Computed values

a collision-limit estimate on ωB97M-V//PBE0-D3(BJ) predicts that the gas-phase reaction V(NtBu)H3 → V(NtBu)H2 + H (remark: not checked against measurements) has a log10 of an upper bound on the high-pressure rate constant in s⁻¹ (200 °C) of -6.9, a log10 of an upper bound on the high-pressure rate constant in s⁻¹ (300 °C) of -2.7 and a log10 of an upper bound on the high-pressure rate constant in s⁻¹ (400 °C) of 0.3.

r²SCAN+rVV10 predicts that SO2 on a Si(100)-(2×1) slab whose dimer atoms each carry one H (coverage 0.85 per nm², intact) (remark: at best metastable, as a reacted form is lower in r2SCAN+rVV10) has a deformation energy of the surface of 0.01 eV, a deformation energy of the adsorbate of 0.00 eV, an interaction energy of the deformed adsorbate and surface of -0.26 eV, a nonlocal dispersion term of the adsorption energy of -0.16 eV, a zero-point energy change on adsorption of 0.02 eV and a highest harmonic wavenumber of the adsorbate of 1342 cm-1.

ωB97M-V//ωB97X-D3(BJ) predicts that gaseous CH3C(CH2)(CH3)C(O)OH (remark: not checked against measurements) has an adiabatic ionization energy (the cation is rearranged) of 6.62 eV.

DFT-PBEsol predicts that cobalt at the coincidence-lattice interface of copper (111) with the titanium-terminated (111) face of TiN (one solute atom per 0.66 nm², matched at 4:3 surface cells, rotated by 30°, TiN strained by -2.4% and -2.4%) (remark: the same calculation in r2SCAN missed its lab check; an idealized interface, with no sites tried inside the TiN; the conductor would break within itself first) has a Rice-Wang change in the work of separation per solute atom (negative if embrittling) (solute on the TiN fracture surface) of 0.54 eV.

DD-PBE0 on HSE06 geometries predicts that Al on Ga's site next to Zn on Ga's site in InGaZnO4 (P2/m) (Ga and Zn ordered in rows, charge 0, spin 1/2, about Cs symmetry, nucleus: In with 6 O at 2.15 to 2.27 Å, 3.12 Å from the atom with the most spin) has a quadrupole coupling eQVzz/h of ¹¹⁵In of 197 MHz and a net spin on the atom (in its Voronoi cell) of -0.003 electrons.

ωB97M-V//ωB97X-D3(BJ) predicts that the gas-phase dissociation Nb(NtBu)F⁺ → NbF⁺ + NtBu (remark: not checked against measurements) has a dissociation energy at 0 K of 5.60 eV.

ωB97M-V//r²SCAN+rVV10 predicts that the reaction Zr* + TaCl5(g) → [1 Ta in Zr's place, with 1 Cl adsorbed]* + ZrCl4(g) at a top Zr atom (originally bonded to 6 O) on bare monoclinic ZrO2(-111) (1.33 nm² cell) (remark: not checked against measurements) has a reaction energy of the conversion of -1.44 eV.

TASK on r²SCAN geometries predicts that β-Ga2O3 (C2/m) with Ge on 2.5% of the Ga sites (9.5×10²⁰ cm⁻³) (periodic array of neutral dopants, site beside 4 O, at the undoped r2SCAN lattice, site symmetry m, no spin-orbit coupling) (remark: not checked against measurements; another form is close in energy, and other methods may prefer it) has a Fermi level above the conduction band edge (undoped host with as many electrons in rigid bands) of 0.971 eV and a density of states at the Fermi level (undoped host with as many electrons in rigid bands) of 1.8e+21 per eV per cm³.